Calculations on the aqueous conversion of [MoOF3(H2O)2] (distorted octahedral, doublet) to [MoOF3(H2O)] (square pyramidal, doublet) (water in the balanced reaction taken as liquid) with ωB97M-V/SMD//B3LYP-D4 with no outer waters (remark: not checked against measurements) yield a ΔG°(25 °C) of 12.1 kJ/mol. With r2SCAN+rVV10, we obtain for N2/AlN(10-10), clean surface (molecularly adsorbed at 1.08 per nm²) a net Bader charge of the adsorbate of -0.08 e and a ΔE_vac on adsorption of -0.36 eV. Calculations on gaseous RuO⁻ (quartet, anion of: ruthenium monoxide) with ωB97X-D3(BJ) yield an energy of zero-point vibrations of 0.056 eV and a harmonic vibrational wavenumber of 907 cm⁻¹. Calculations on a bilayer of WSSe (Se-W-S from the bottom) on WSSe (S-W-Se from the bottom) with its upper layer shifted 7/12 of the cell's long diagonal from AbA AcA stacking (sites lettered from the bottom, anions in capitals, AbA BaB is at 1/3) with r2SCAN+rVV10 (remark: not checked against measurements) yield an energy relative to AbA BaB stacking of 27.63 meV per unit cell and a vertical distance between the nearest atomic planes of adjacent layers of 3.463 Å. With r2SCAN + spin-orbit coupling + Boltzmann transport with a constant relaxation time, we obtain for Ti2CdC MAX phase (r2SCAN lattice parameters and atomic positions) (remark: the same calculation in r2SCAN missed its lab check on Hall coefficients for a constant mean free path; a component's sign depends on the scattering that is assumed; so anisotropic that a polycrystal's value can lie far from the mean) an ordinary Hall effect (OHE) coefficient in a weak a-axis magnetic field at 295 K (negative for electrons) of 6.94 ×10⁻¹⁰ m³/C, a normal Hall coefficient at 295 K in a weak magnetic field parallel to c (negative for n-type conduction) of -0.194 ×10⁻¹⁰ m³/C and an orientationally averaged weak-field ordinary Hall coefficient at 295 K of 4.56 ×10⁻¹⁰ m³/C. Calculations on octafluorocyclobutane adsorbed on a free monolayer of WSe2 (coverage 0.66 per nm², intact) with RPBE-D3//r2SCAN+rVV10 (remark: not checked against measurements) yield an Ead (negative values indicate attraction to the surface) of -0.26 eV. With transition-state theory on ωB97M-V//r2SCAN+rVV10, we obtain for the reaction [C4H10O3P]H* + Hf(NMe2)4 → [C4H10O3P]Hf(NMe2)3* + HNMe2 (Hf(NMe2)4 = tetrakis(dimethylamido)hafnium) at a full inhibitor layer of butylphosphonic acid (bound by BuPO3H2 + OH* → PC4H10O3* + H2O; 4.5 per nm²), less one molecule per cell, on hydroxylated monoclinic ZrO2(-111), with 4.5 bridging OH per nm² (1.33 nm² cell, gas at 10 Pa) (remark: not checked against measurements; a chelated product may be lower; the reference layer relaxed to a lower form; with estimated vibrations) an EA (Arrhenius) for volatile product desorption at 250 °C of 0.90 eV and a log10(k_des/s⁻¹) of the gaseous product at 250 °C of 10.8. With RPBE//rev-vdW-DF2, we obtain for the bond-breaking step Si2H6* → SiH3SiH2* + H* on chlorine-precovered molybdenum (110), 8.9 Cl nm⁻² (1.12 nm² surface supercell) (remark: the layer rearranges into a higher form than its reference, and a lower one may exist; an adsorbed state may be short-lived; the barrier may be far too high, as the top wasn't joined to the reactant; getting through the layer probably has a higher barrier; no saddle, as the path falls straight to the products) a maximum energy along the proposed path relative to the separately adsorbed products of 0.68 eV. Calculations on TS2 (Ge(SiH3)(OH)2-SiH3 + H3PO4, Ge–Si cleavage, SiGe cluster model, aq.) (3 further explicit waters, etchant at 1 mol/L, direct path with no adduct; at this point: 2 H transfers) with ωB97M-V/SMD//B3LYP-D4 yield a net atomic charge of the germanium centre from intrinsic atomic orbitals of 1.32 e and a leaving Si atom charge (IAO) of -0.07 e. With rev-vdW-DF2 on r2SCAN+rVV10 geometries, we obtain for the reaction Si-O + HCl → Si-Cl + H-O of one molecule with one Si-O bond in organosilicate glass (SiCOH) with one methyl group to three Si (modelled as Si30C10O55H30) (at one 1.63 Å bond picked as typical, with the attacked Si bonded to 3 O and 1 C, and the leaving O to 2 Si at an angle of 144° to the bond) (remark: the same calculation in r2SCAN+rVV10 missed its lab check on reaction energies; the glass is a bond-switching model) a reaction energy ΔE referenced to the isolated molecule and the bare glass, negative if favorable of 1.05 eV. With LC-ωPBE-D3(BJ)/SMD//B3LYP-D4, we obtain for the aqueous-phase reaction of HF with GeH(GeH3)2–OH (germanium cluster model) that breaks the Ge–O bond (plus 3 explicit H2O, etchant conc. 1 M, proceeding associatively) (remark: this method missed its lab check; the change with temperature is unreliable) a per-bond log10 TST rate (rate in s⁻¹) for 1 M etchant at T = 80 °C of 1.8. With DFT-r2SCAN, we obtain for F segregated at the Σ3 (112)[1-10] symmetric tilt grain boundary in fcc Ir (solute concentration at the boundary of 1 atom/0.72 nm²) (remark: not checked against measurements) a surface segregation energy from a substitutional site in bulk Ir, solute at its most stable site on either fracture surface (negative if bound) of -5.02 eV. Calculations on a Zn atom (bonded to 5 O; 3.30 Å from the defect) at interstitial H (charge +1; as a hydroxyl; nearest metals Zn at 2.2 Å, In at 2.5 Å, In at 2.6 Å, Ga at 2.6 Å and In at 2.7 Å) in amorphous InGaZnO4 with LAK on r2SCAN geometries (remark: such values missed their lab check; a learned potential made the glass) yield a ⁶⁷Zn quadrupole coupling C_Q (eQV_zz/h) of -22.8 MHz. Calculations on a Ga atom (neighbours O at 1.90, 1.91 and 1.91 Å; H at 2.13 Å; nearest metal Ga at 2.96 Å; 1.97 Å from the defect) with the most spin in its sphere at an O vacancy holding one H (charge 0; as H on metal; the missing O was bonded to 3 Ga; nearest metals Ga at 1.8 Å, Ga at 2.0 Å, Ga at 2.2 Å, Ga at 3.2 Å and Ga at 3.3 Å) in am-Ga2O3 with LAK on r2SCAN geometries (remark: a learned potential made the glass; this form is never the stable one in HSE06) yield a Ns↑ − Ns↓ in the atom's PAW sphere of 0.238 electrons, a p component of the local spin magnetization in the PAW sphere of 0.124 electrons and a l = 2 spin population in the atom's PAW augmentation sphere of -0.007 electrons. Calculations on a freestanding [100]-oriented nanowire, 1.21 nm in diameter, of cubic nickel disilicide (space group Fm-3m, #225) (longitudinal transport at 300 K, one 48-atom Ni16Si32 unit per period) with RPBE on rescaled r2SCAN geometries (remark: not checked against measurements) yield a ballistic conductance of 8.28 G₀, a Sharvin conductance per unit cross section GSh/A of 0.535 ×10¹⁵ S/m², a ballistic conductance per unit area relative to bulk of 0.941 and a conductivity relative to bulk at the same constant relaxation time of 0.494. Calculations on the 4-formula-unit SrTiO3 perovskite supercell with 1 Ba substituted for Sr ((001) film at -3% biaxial strain, space group Cmm2) with DFT (LDA) (remark: not checked against measurements; for one orientation of the dopants) yield a theoretical bandgap energy of 2.1 eV. Calculations on the reaction C2H5* → H* + C2H4(g) (β-hydride elimination; the group's β H atom goes to the Si atom that bore the alkyl) at the two atoms of one dimer (Si-C2H5 and Si-H) on 2×1-reconstructed Si(001), otherwise H-terminated (surface cell area 2.36 nm²) with transition-state theory on HSE06-D3(BJ)//r2SCAN+rVV10 (remark: not checked against measurements) yield a log k (base 10, s⁻¹), 400 °C of -13.0, a log k (base 10, s⁻¹), 600 °C of -6.9, a log k (base 10, s⁻¹), 800 °C of -3.1 and a log k (base 10, s⁻¹), 1000 °C of -0.5. With rev-vdW-DF2 on r2SCAN+rVV10 geometries, we obtain for one NH3 molecule in normal-density amorphous SiO2 generated by bond switching (remark: not checked against measurements; the glass is a bond-switching model) a median lowest-site insertion energy E_ins (5 cells, free-gas reference, negative = bound) of -0.73 eV. Calculations on self-trapped holes (a peroxide at charge +2) in amorphous In-Ga-Zn oxide (In:Ga:Zn = 5:1:3) (on atoms within a few Å of an O site at the top of the valence band, originally bonded to Zn at 1.95 Å, Zn at 2.05 Å, In at 2.15 Å, In at 2.19 Å, Fermi level at the conduction band minimum, against the perfect film) with DD-PBE0 (remark: a learned potential made the glass; not checked against measurements, and a related check on crystals missed; one site in one model) yield a defect formation energy, q = +2 of 3.56 eV. Calculations on an In atom (neighbours O at 2.07, 2.12, 2.15, 2.16 and 2.26 Å; nearest metal Zn at 3.14 Å; 6.0 Å from the defect) at an O vacancy holding one H (charge 0; as H on metal; the missing O was bonded to 1 In, 2 Ga and 1 Zn; nearest metals Ga at 1.8 Å, Zn at 2.1 Å, In at 2.3 Å, Ga at 2.5 Å and Ga at 3.5 Å) in amorphous indium gallium zinc oxide with an atomic ratio of In:Ga:Zn = 1:4:1 with DFT-r2SCAN (remark: a learned potential made the glass; it may ionize in a larger cell; this form is never the stable one in HSE06) yield a Ns↑ − Ns↓ in the atom's PAW sphere of 0.003 electrons, a p component of the local spin magnetization in the PAW sphere of 0.000 electrons and a l = 2 spin population in the atom's PAW augmentation sphere of 0.000 electrons. Calculations on antipolar orthorhombic (Pbca) Hf0.5Zr0.5O2 with Y on 6.25% of the cation sites, compensating vacancies on 1.56% of the O sites and uncompensated vacancies on 1.56% of the O sites (stress-free, one quasi-random Hf15Zr15Y2O62 cell) with r2SCAN+rVV10 yield a crystal volume per cation-sublattice site of 33.55 Å³. Calculations on gaseous InMe2(iBu) (name: isobutyldimethylindium) with B2GP-PLYP-D3(BJ)//ωB97X-D3(BJ) (remark: not checked against measurements) yield a VIE of 8.50 eV, an adiabatic ionization potential of 7.51 eV, an electron affinity (adiabatic) of 0.25 eV and a vertical detachment energy of the anion of 0.98 eV. Calculations on monoclinic (P21/c) ZrO2 with Ce on 6.25% of the cation sites (clamped to the polar phase's (001) plane at 0% biaxial strain, in its own lowest orientation, one quasi-random Zr30Ce2O64 cell) with r2SCAN+rVV10 yield a Z*(Ce), mean of 5.55 e, a Z*(Zr), mean of 5.33 e and a Z*(O), mean of -2.67 e. With ωB97M-V/SMD//B3LYP-D4, we obtain for the aqueous cleavage of the B-N bond of B(OH)2-NHBH2 (a cluster model of boron nitride) by water (neat H₂O, associative path, 3 added explicit H₂O) (remark: this method missed its lab check) an electronic energy of the entrance-channel complex relative to the separated-reactant asymptote of -25.8 kJ/mol, a ΔE‡_el (separated reactants → TS1, B-O bond formation) of 3.6 kJ/mol, an electronic energy of the adduct intermediate relative to the separated reactants of -0.9 kJ/mol, a TS2 electronic energy referenced to the free reactants (B-N bond-breaking step involving 4 H transfers) of 65.6 kJ/mol and an electronic energy of the product complex relative to the isolated reactants of -55.3 kJ/mol.